First-principles data

- B₂BeNa₂O₅ [Fdd2, no. 43]: DFT (r2SCAN) net moment 0.00 μB/atom
- Ni₂OsSe₂Ta₅ [P4mm, no. 99]: r2SCAN+rVV10 (remark: the magnetic order is undecided) net moment 0.12 μB/atom